Computed values

NaMnCl3 (sodium manganese chloride) (space group R-3), neutral Cl monovacancy (V_Cl), 30-atom cell by PBEsol → calculated width of the largest electronic gap close to EF 1.508 eV, calculated electronic gap between occupied and empty levels 0.000 eV
HgRhF6 (mercury rhodium fluoride) (space group R-3), neutral Hg monovacancy (V_Hg), 32-atom cell by r2SCAN+rVV10 → calculated width of the largest electronic gap close to EF 1.327 eV, calculated electronic gap between occupied and empty levels 0.020 eV